Computed values

Formula; Space group; Case; Theory; Remark; Result
Cs2AgCuBr6; I4/mmm; Ba_Cs center, 25% Ba doping; r2SCAN; doubtful: the moment doesn't fit the electron count, so bands are partly filled on this k-mesh; "theoretical largest spacing between adjacent energy levels near the Fermi level 1.667 eV; theoretical HOMO-LUMO energy gap ΔEHL 0.000 eV"
RuSe2; C2/m; sheet, 2 layers; LDA; -; theoretical minimum direct band gap 0.476 eV
La4YCu5; P4/mmm; (110) face, t_film = 5.0 Å; HSEsol; doubtful: it includes the strain energy of another functional's geometry; surface energy γ 0.91 J m⁻²
orthorhombic dimolybdenum carbide; -; Si_C center, 12.5% Si doping; PBEsol; -; DOS within ~0.4 eV of EF 0.595 states/eV per atom
Gd2NCl3; Pbcn; neutral V_Cl center (8-fold site), 24-atom cell, μi = μi(pure element); r2SCAN; doubtful: it includes the strain energy of another functional's geometry; E_form 4.41 eV
Zr3TiS8; -; neutral V_S center (next to 1 Ti and 2 Zr) in a sheet, 36 atoms/cell; HSE06; doubtful; VBM depth below vacuum 6.26 eV
TaO2I; Cmcm; -; r2SCAN+D3(BJ); -; theoretical band gap 0.97 eV
AlBP2; Pmn21; (100) surface, 8.6 Å film; HISS; -; theoretical minimum direct band gap 2.739 eV